Computed values

crystal & space group & case & functional & result \\
\hline
TeSe$_{3}$O$_{8}$ & Ama2 & uniaxial [010] strain of -2% & PET-OMat-S+D3(BJ) (machine-learned potential) & lowest optical phonon at the zone centre (negative if imaginary) -50.29 cm⁻¹ \\
chalcopyrite BeGeN$_{2}$ & - & (100) in-plane biaxial strain of +0.8% & r2SCAN & lowest optical phonon at the zone centre (negative if imaginary) 265.1 cm⁻¹; mean lattice thermal conductivity at 300 K 70.67 W/(m K); lattice thermal conductivity across the c axis at 300 K 66.22 W/(m K); lattice thermal conductivity along the c axis at 300 K 79.59 W/(m K); mean lattice thermal conductivity at 300 K with a single isotope of each element 84.65 W/(m K) \\
Cu6MgAl & Fm-3m & on the lattice of Pt6MgAl & EAM (force field) & lowest optical phonon at the zone centre (negative if imaginary) 45.44 cm⁻¹ \\
BiAsTe & C2/m & at a pressure of 1 GPa & LDA & lowest optical phonon at the zone centre (negative if imaginary) -46.63 cm⁻¹ \\
RuNO$_{2}$F$_{6}$ & Cmmm & at a pressure of 3 GPa & r²SCAN+D3(BJ) & lowest optical phonon at the zone centre (negative if imaginary) -37.26 cm⁻¹ \\
W$_{3}$NbC$_{4}$ & P$\bar{6}$m2 & - & PET-OMat-S (machine-learned potential) & lowest optical phonon at the zone centre (negative if imaginary) 102.8 cm⁻¹ \\
InGaP$_{2}$ & Pmn2$_{1}$ & - & r2SCAN & lowest optical phonon at the zone centre (negative if imaginary) 56.72 cm⁻¹; mean lattice thermal conductivity at 300 K 42.71 W/(m K); mean lattice thermal conductivity at 300 K with a single isotope of each element 43.74 W/(m K) \\
α-Ti & P63/mmc & +1.2% biaxial strain in the (10-10) plane & PET-MAD-S 1.6 (machine-learned potential) & lowest optical phonon at the zone centre (negative if imaginary) 114.0 cm⁻¹ \\
Ag$_{3}$Pt$_{5}$ & Amm2 & - & MACE-MPA-0 (machine-learned potential) & lowest optical phonon at the zone centre (negative if imaginary) 43.62 cm⁻¹ \\
alpha-cristobalite silica & - & - & PBEsol & lowest optical phonon at the zone centre (negative if imaginary) 36.37 cm⁻¹ \\
ScAu$_{5}$ & F$\bar{4}$3m & keeping the YAu$_{5}$ lattice & PBEsol & lowest optical phonon at the zone centre (negative if imaginary) -36.20 cm⁻¹ \\
Pd4Ag3 & I4/mmm & on the lattice of Au4Ag3 & r2SCAN & lowest optical phonon at the zone centre (negative if imaginary) 39.63 cm⁻¹ \\
In$_{4}$N$_{2}$PAs & P3m1 & - & r2SCAN & lowest optical phonon at the zone centre (negative if imaginary) 35.03 cm⁻¹ \\
Rb4OCl2 & I4/mmm & - & SevenNet-l3i5 (machine-learned potential) & lowest optical phonon at the zone centre (negative if imaginary) 13.13 cm⁻¹ \\
AgAuAl$_{2}$O$_{4}$ & P$\bar{6}$m2 & - & PBEsol & lowest optical phonon at the zone centre (negative if imaginary) 59.84 cm⁻¹; mean electronic relative permittivity 7.355; mean lattice thermal conductivity at 300 K 36.19 W/(m K); lattice thermal conductivity across the c axis at 300 K 41.88 W/(m K); lattice thermal conductivity along the c axis at 300 K 24.81 W/(m K); mean lattice thermal conductivity at 300 K with a single isotope of each element 36.42 W/(m K) \\
TiSiO4 & I41/a & - & r²SCAN+D3(BJ) & lowest optical phonon at the zone centre (negative if imaginary) 230.6 cm⁻¹; mean electronic relative permittivity 5.596; long-wavelength refractive index (mean over directions) 2.365; birefringence (extraordinary less ordinary index) -0.036 \\